Computed values

[HSE] Si-I, (Ge_Si–Se_Si) defect complex, spin magnetic moments of 0 and 1 μB in charge states +2 and +1, respectively (remark: such values missed their lab check): E_rel (q = +2, from the q = +1 geometry) = 0.03 eV, SHR in charge state +2, from the geometry of charge state +1 = 0.87, effective vibrational energy ħΩ of the charge +2 state along the +2/+1 configuration coordinate = 32 meV, E_rel (q = +1, from the q = +2 geometry) = 0.03 eV, SHR in charge state +1, from the geometry of charge state +2 = 0.87, effective vibrational energy ħΩ of the charge +1 state along the +2/+1 configuration coordinate = 32 meV
[r²SCAN+rVV10//rev-vdW-DF2] transfer of the cyclo-CCHCHCHCH ligand from the Ir adatom of Ir(cyclo-CCHCHCHCH)* to the Ir(100) surface (remark: the same calculation in rev-vdW-DF2 missed its lab check; an adsorbate's ring lies on the surface, and has nearly left its metal): barrier height from the adsorbed reactant to the transition state = 0.62 eV
[HSE06//r²SCAN+rVV10] hydroxylated m-ZrO2(001) (7.5 bridging OH/nm²) after adsorption of 1.9 HCl/nm², 1.07 nm² surface cell: HOMO level of the slab's upper half relative to vacuum = -7.91 eV, conduction band minimum of the slab's upper half relative to vacuum = -2.94 eV
[HSE06 on r²SCAN geometries] amorphous In-Zn oxide (In:Zn = 2:1), Zn atom (bonded to 5 O; 3.59 Å from the defect) at interstitial H (charge -1; as H on metal; nearest metals Zn at 1.7 Å, In at 1.9 Å, In at 2.7 Å, In at 3.1 Å and In at 3.2 Å) (remark: such values missed their lab check; a learned potential made the glass; usually not the lowest form at this charge): nuclear quadrupole coupling constant C_Q of ⁶⁷Zn = 12.4 MHz
[RPBE//r²SCAN+rVV10] initially bare Ru(10-10), after adsorbing 4.4 N per nm², 0.92 nm² cell (remark: r2SCAN+rVV10 missed its lab check on level shifts; r2SCAN+rVV10's magnetism here may be an artefact): φ = 5.17 eV, Δφ vs. the unmodified surface = 0.61 eV
[r²SCAN] amorphous indium gallium zinc oxide with an atomic ratio of In:Ga:Zn = 2:3:1, O atom (bonded to 2 In and 2 Ga; to 1 In and 2 Ga without the defect; 3.37 Å from the defect) at an O vacancy (charge +2; the missing O was bonded to 1 In and 2 Ga; nearest metals Ga at 1.9 Å, In at 2.0 Å, Ga at 2.2 Å, In at 2.9 Å and Ga at 3.6 Å) (remark: such values missed their lab check; a learned potential made the glass; includes a lasting rearrangement of the glass): ¹⁷O C_Q = -2.68 MHz, EFG asymmetry parameter η = 0.75
[r²SCAN molecular dynamics] clean Mo(110) surface after addition of 1.2 H/nm², recoil ejection of MoH from the surface, MoH with its shared ligands kicked outward normal to the surface, its Mo bonded to 10 surface Mo atoms and its H atoms making 2 bonds to surface Mo, Mo 1.11 Å under the uppermost atom, 0.84 nm², 0 K, one run at 7.852 eV recoil, fragment being the kicked atoms carrying any ligands that held on, minus any that split away: kinetic energy associated with the fragment's normal velocity at 13.99 fs = 6.78 eV, kinetic energy associated with the fragment's normal velocity at 27.19 fs = 5.69 eV, kinetic energy associated with the fragment's normal velocity at 44.79 fs = 4.34 eV, kinetic energy associated with the fragment's normal velocity at 62.39 fs = 3.26 eV, kinetic energy associated with the fragment's normal velocity at 82.19 fs = 2.33 eV, kinetic energy associated with the fragment's normal velocity at 108.59 fs = 1.42 eV
[r²SCAN+rVV10] 4H-SiC(000-1) terminated by one H per top-layer C atom, after adsorption of 1.0 HF nm⁻², 0.98 nm² surface cell (remark: a rebuilt layer, which a real surface needn't reach; on the hexagonally stacked one of this polytype's two terraces): initial mean Bader charge of surface C later bonded to 1 added H = -2.89 e, ⟨q_Bader⟩ after modification, surface C coordinated by 1 added H = -2.15 e, average initial length of the C–Si back bonds left unbroken by the modification, for surface C atoms that bond to 1 added H = 1.884 Å, ⟨d(C–Si)⟩ of the intact back bonds after modification for surface C bonded to 1 of the added H atoms = 1.866 Å
[RPBE ΔSCF on r²SCAN+rVV10 geometries] pristine platinum (111) substrate, Hf atom (in C6H18HfN3; bonded to 3 N, and to 3 Pt of the surface) of the adsorbed product of the step Hf(NMe2)4 → Hf(NMe2)3* + NMe2*, surface coverage 0.94 nm⁻² (remark: its lab check passed, but had no case like this; the program warned about the relaxation's electronic state; its calibration, in a metal, may not carry over; the product may have lower forms; less sure for a transition metal in a compound): Hf 4f7/2 core-level binding energy relative to EF (calibrated against one experimental peak) = 14.92 eV
[B2GP-PLYP-D3(BJ)//ωB97X-D3(BJ)] gas-phase dissociative electron attachment e⁻ + CoCp(PMe3) → Co(PMe3) + Cp⁻ (remark: not checked against measurements; a ground state's spin is unsure): thermochemical threshold at 0 K = 2.34 eV
[r²SCAN+rVV10] Mo self-diffusion along the coincidence interface of Mo(110) with two sheets of graphene, matched at 16:22 surface cells, rotated by 6.2°, graphene strained by -0.1% and -2.6% (remark: the same calculation in r2SCAN missed its lab check; an idealized interface): VFE of Mo = 0.71 eV, formation energy of the Mo self-interstitial atom (SIA) = 3.23 eV
[rev-vdW-DF2] hydroxylated α-Al2O3(0001) with a bridging OH density of 15.3 nm⁻², band of the bend of OH bonded to two Al (mixed with the Mo-O stretch of O bonded to Al and Mo; the 2nd highest in wavenumber of 4 such; one mode per cell) at the reacting site after the step O-H* + MoCl5 → O-MoCl4* + HCl, cell area 1.4 nm² (remark: such values missed their lab check in r2SCAN+rVV10; the product may have lower forms): harmonic normal-mode frequency = 902 cm-1
[r²SCAN] amorphous indium gallium zinc oxide with an atomic ratio of In:Ga:Zn = 3:1:1, In atom (neighbours O at 2.10, 2.19, 2.21 and 2.24 Å; H at 1.74 Å; nearest metal In at 3.33 Å; 1.74 Å from the defect) at an O vacancy holding two H (charge 0; as two H on metals; the missing O was bonded to 1 In and 2 Ga; nearest metals Ga at 2.0 Å, Ga at 2.2 Å, In at 2.7 Å, In at 3.4 Å and In at 3.6 Å) (remark: not checked against measurements; a learned potential made the glass; with the core hole its sign may differ): initial-state In 1s core-level binding energy shift relative to the In average in the defect-free film = -0.36 eV, initial-state In 1s core-level binding energy shift relative to the same atom in the defect-free structure = -0.10 eV
[ωB97X-D3(BJ)] gas-phase abstraction Co(EtCp)2 + OH → Co(cyclo[C(CH2CH2)CHCHCHCH])(EtCp) + H2O (remark: a species has a lower, rearranged form): first product's Hirshfeld charge on cobalt = 0.11 e
[r²SCAN+rVV10] an O vacancy near the interface of amorphous Al2O3 on monolayer MoS2, 3.7 Å into the amorphous Al2O3 from interface 1, total charge 0, reaction: the O vacancy + H2 → 2 H on its cations (remark: one path at one site in one model; an end point may not be fully relaxed; may include a change elsewhere in the stack; not checked against measurements): final-state energy on the reaction path, measured from the unreacted neutral site and isolated H2 = -0.46 eV
[r²SCAN with semicore states] amorphous oxide of In and Ga in the atomic ratio 1:5, Ga atom (bonded to 5 O at 1.88 to 1.98 Å) (the lower in coupling of 2 such), defect-free, melt-quenched sample 7 (remark: such values missed their lab check; a learned potential made the glass): ⁷¹Ga quadrupole coupling constant (C_Q) = 16.4 MHz
[PBEsol on r²SCAN geometries] nickel silicide Ni2Si in Pnma, no. 62, Ti_Ni, most favorable crystallographically distinct site (remark: not checked against measurements): solution energy of Ti relative to bulk Ti and bulk Ni = 0.35 eV
[LAK on r²SCAN geometries] amorphous oxide of Ga and Zn in the atomic ratio 1:1, O atom (bonded to 2 Ga and 1 Zn; 3.42 Å from the defect) at an O vacancy (charge +2; the missing O was bonded to 2 Ga and 1 Zn; nearest metals Ga at 2.7 Å, Ga at 3.2 Å, Ga at 3.3 Å, Zn at 3.4 Å and Ga at 3.5 Å) (remark: such values missed their lab check; a learned potential made the glass; includes a lasting rearrangement of the glass): ¹⁷O C_Q = 3.76 MHz
[GGA-PBEsol] Be diffusing along the Rh(111)/TiN(111) CSL interface (Ti termination), surface cell ratio 16:13, misorientation 13.9°, ε1 = -0.4% and ε2 = -0.4% in TiN (remark: the same calculation in r2SCAN missed its lab check; an idealized interface; metastable, as the host can rebuild around the defect): activation energy difference relative to bulk diffusion, along the easiest direction = -0.52 eV, activation energy in the easiest direction minus the bulk value, plus the segregation energy = -0.61 eV
[LC-ωPBE-D3(BJ)/SMD//B3LYP-D4] aqueous-phase Si–N bond breaking by H3PO4 in silicon nitride modeled by the Si(OH)3-NHSiH3 cluster, 6 additional explicit water molecules, 1 M etchant, associative mechanism (remark: this method missed its lab check): Gibbs energy change ΔG for forming the prereaction complex from the separated reactants at 25 °C = 17.1 kJ mol⁻¹, free energy of the Si–O bond-forming transition state TS1 relative to the isolated reactants at 25 °C = 38.1 kJ mol⁻¹, Gibbs free energy of the intermediate (adduct) relative to the separated reactants at 25 °C = 2.4 kJ mol⁻¹, ΔG of TS2 vs. separated reactants (Si–N cleavage, 25 °C) = 33.6 kJ mol⁻¹, product-complex free energy at 25 °C, referenced to the free reactants = -26.1 kJ mol⁻¹
[r²SCAN on HSE06 geometries] quartz-type GeO2, (Al_Ge–P_Ge) defect complex, charge +1, spin 1/2, about C1 symmetry, nucleus: O with 1 Ge at 1.83 Å and 1 Al at 1.85 Å, with the most spin (remark: HSE06, which gave the structure, may spread the hole too far): ¹⁷O nuclear quadrupole coupling e²Qq/h = -9.36 MHz, atomic spin population (Voronoi partitioning) = 0.670 electrons
[PBEsol ΔSCF on r²SCAN+rVV10 geometries] α-cristobalite SiO2(101) surface with 4.9 single silanol groups per nm², surface O atom (bonded to H and Si, and to Ga of the adsorbate; donating an H bond to O; 0.1 Å below the adsorbate-free surface's top heavy atom) beside the adsorbed product of the step O-GaEt2* + NH3 → O-GaEt(NH2)* + C2H6 (earlier: GaEt3 binds at O-H and loses Et as C2H6), surface coverage 0.61 nm⁻² (remark: its lab check passed, but had no case like this; the product may have lower forms): O 1s binding energy (referenced to the vacuum level of the adsorbate-free surface, calibrated to one measured line) = 539.20 eV, XPS chemical shift of O 1s from the substrate component = 1.26 eV
[r²SCAN+rVV10] hydroxylated wurtzite ZnO(0001) with a bridging OH density of 5.6 × 10¹⁴ cm⁻², surface O atom (bonded to 2 H and Zn; donating an H bond to O; 0.6 Å above the adsorbate-free surface's top heavy atom) beside intact adsorbed BCl3, surface coverage 0.92 nm⁻² (remark: the slab has an unscreened polarization field; at best metastable, as a reacted form is lower; a bond of the surface opens): shortest O–H bond length = 0.96 Å, max. O-H bond distance = 1.05 Å, internuclear distance of the oxygen-zinc bond = 2.01 Å, H···O hydrogen-bond length (as donor) = 1.43 Å
[r²SCAN on HSE06 geometries] wurtzite AlN in P63mc, no. 186, (Mg_Al–Ti_Al) defect complex, charge -1, spin 1/2, about Cs symmetry, nucleus: Al with 4 N at 1.84 to 1.90 Å, 3.12 Å from the atom with the most spin, mean of 2 alike: e²qQ/h of ²⁷Al = 2.98 MHz, atomic spin population (Voronoi partitioning) = 0.003 electrons
[binary-encounter-Bethe (BEB) theory on G0W0 levels//ωB97X-D3(BJ)] gaseous MoCl(CO), name: carbonylchloromolybdenum (remark: not checked against measurements): Maxwell-averaged electron ionisation rate coefficient ⟨σv⟩ at Te = 2 eV = 6.2e-16 m³/s, Maxwell-averaged electron ionisation rate coefficient ⟨σv⟩ at Te = 3 eV = 4.2e-15 m³/s, Maxwell-averaged electron ionisation rate coefficient ⟨σv⟩ at Te = 5 eV = 2.3e-14 m³/s, Maxwell-averaged electron ionisation rate coefficient ⟨σv⟩ at Te = 10 eV = 1e-13 m³/s
[r²SCAN with semicore states] amorphous indium gallium zinc oxide with an atomic ratio of In:Ga:Zn = 3:2:1, 102 O atoms, defect-free, melt-quenched sample 7 (remark: such values missed their lab check; a learned potential made the glass): avg. ¹⁷O QCC magnitude (C_Q, all sites) = 3.71 MHz, site-averaged magnitude of the ¹⁷O NMR quadrupolar coupling C_Q (51 sites with 3 metal atoms in the first coordination shell) = 4.81 MHz, site-averaged magnitude of the ¹⁷O NMR quadrupolar coupling C_Q (51 sites with 4 metal atoms in the first coordination shell) = 2.61 MHz
[r²SCAN] O vacancy near the o-HfO2(100)/a-SiO2 interface, 2-coordinated site (all Si) in amorphous SiO2, 2.1 Å away from interface 2 (remark: one site in one model; not converged with the cell's size; the same calculation in HSE06 missed its lab check): effective correlation energy U_eff at charge state +1 = -1.60 eV
[DD-RSH-CAM] wurtzite GaN, Zn_Ga (remark: a further charge may be stable; this method missed its lab check): maximum stable charge state = 1 e
[TASK] C on Si's site near the interface of SiO2 on Si3N4, 1.8 Å into the amorphous SiO2 from interface 2, at a site bonded to 1 N + 3 O (remark: one site in one model; includes a wider rearrangement of the stack; its depth differs with its charge; the same calculation in HSE06 missed its lab check): effective correlation energy U_eff at charge state -1 = -4.04 eV
[LAK on r²SCAN geometries] amorphous oxide of In and Zn in the atomic ratio 5:1, O atom (bonded to 3 In; 1.79 Å from the defect) at interstitial H (charge +1; as a hydroxyl; nearest metals Zn at 2.4 Å, In at 2.6 Å, In at 2.7 Å, In at 3.0 Å and In at 3.1 Å) (remark: such values missed their lab check; a learned potential made the glass): ¹⁷O C_Q = 3.76 MHz
[RPBE//r²SCAN+rVV10] Nb(110) with 3.3 F per nm² on its terrace, etch step *NbF + *F → NbF2(g) (the Nb is an adatom, and takes F from the terrace), 1.23 nm² cell (remark: not checked against measurements; a higher saddle may lie on the way; the open-shell product is less sure): overall activation energy with desorption included, taken as the largest climb from any state to a later one = 3.45 eV
[DD-PBE0 on HSE06 geometries] zinc-blende GaP in F-43m, no. 216, Mn_Ga, charge 0, spin 2, about C3v symmetry, nucleus: P with 3 Ga at 2.35 to 2.37 Å and 1 Mn at 2.42 Å, 2.42 Å from the atom with the most spin: atomic spin population (Voronoi partitioning) = -0.129 electrons